Simulation summary

According to r2SCAN-D4//ωB97X-D3(BJ), the unimolecular gas-phase decomposition of TaCl5(AsH3) to TaCl5 + AsH3 (remark: not checked against measurements) has a bond dissociation energy at 0 K of 0.42 eV.
At the PBE0-D3(BJ)//ωB97X-D3(BJ) level, TaCl5(PH3) → TaCl4(PH3) + Cl (gas phase) (remark: not checked against measurements) shows a bond dissociation energy at 0 K of 3.65 eV.
At the B2GP-PLYP-D3(BJ)//ωB97X-D3(BJ) level, the gas-phase dissociation HMe-amd → CH3NCCH3 + NHMe (parent molecule: N,N'-dimethylacetamidine) (remark: not checked against measurements) shows a bond dissociation energy at 0 K of 3.81 eV.
At the CCSD(T)//ωB97X-D3(BJ) level, GeO(OH) → Ge(OH) + O (gas phase) (remark: not checked against measurements) shows a bond dissociation energy at 0 K of 4.12 eV.
According to ωB97M-V//ωB97X-D3(BJ), the unimolecular gas-phase decomposition of TaF(OH) to TaF + OH (remark: not checked against measurements; a ground state's spin is unsure) has a bond dissociation energy at 0 K of 5.30 eV.
According to r2SCAN-D4//ωB97X-D3(BJ), the gas-phase dissociation InMe2(OSiMe3) → InMe(OSiMe3) + CH3 (remark: not checked against measurements) has a bond dissociation energy at 0 K of 2.34 eV.
At the PBE0-D3(BJ)//ωB97X-D3(BJ) level, the unimolecular gas-phase decomposition of Mo(CO)2(PF3) to Mo(CO)(PF3) + CO (remark: not checked against measurements; a ground state's spin is unsure) shows a bond dissociation energy at 0 K of 2.81 eV.
At the PBE0-D3(BJ)//ωB97X-D3(BJ) level, the gas-phase dissociation PEt → P + C2H5 (remark: not checked against measurements) shows a bond dissociation energy at 0 K of 2.65 eV.
At the ωB97M-V//ωB97X-D3(BJ) level, the gas-phase dissociation Sb(vinyl)2 → Sb(vinyl) + C2H3 (remark: not checked against measurements) shows a bond dissociation energy at 0 K of 2.72 eV.
According to r2SCAN-D4//ωB97X-D3(BJ), the unimolecular gas-phase decomposition of AsH2(OH) to AsH2 + OH (remark: not checked against measurements) has a bond dissociation energy at 0 K of 3.12 eV.
According to ωB97M-V//ωB97X-D3(BJ), the gas-phase dissociation In(allyl)3 → In(allyl)2 + allyl (remark: not checked against measurements) has a bond dissociation energy at 0 K of 1.92 eV.
According to CCSD(T)//ωB97X-D3(BJ), the gas-phase dissociation Te(SiMe3)Cl → TeCl + SiMe3 (remark: not checked against measurements) has a bond dissociation energy at 0 K of 2.84 eV.
At the CCSD(T)//ωB97X-D3(BJ) level, GeFCl2 → GeFCl + Cl (gas phase) (remark: not checked against measurements) shows a bond dissociation energy at 0 K of 1.75 eV.
According to ωB97M-V//ωB97X-D3(BJ), ZrHF3 → ZrF3 + H (gas phase) (remark: not checked against measurements) has a bond dissociation energy at 0 K of 3.16 eV.
At the B2GP-PLYP-D3(BJ)//ωB97X-D3(BJ) level, the unimolecular gas-phase decomposition of BH(CO) to BH + CO (remark: not checked against measurements) shows a bond dissociation energy at 0 K of 2.00 eV.
According to PBE0-D3(BJ)//ωB97X-D3(BJ), the gas-phase dissociation GaMe2(PH3) → GaMe2 + PH3 (remark: not checked against measurements) has a bond dissociation energy at 0 K of 0.36 eV.